ordered CsBr0.5I0.5 (#123) by LDA (remark: without LO-TO splitting) → top zone-centre optical mode 93 cm-1